Computed values

NbO2F (Imma, No. 74) | PBEsol (remark: without LO-TO splitting) | highest Γ-point phonon frequency: 993 cm⁻¹